Q: What does MACE-MPA-0 (machine-learned potential) give for BLaN2 [P-1] ((010) plane strained biaxially by -1.5%)?
A: The energy difference ΔE with respect to the unstrained lattice is 4.292 meV atom⁻¹ and the average in-plane stress (tensile positive) is -3.589 GPa.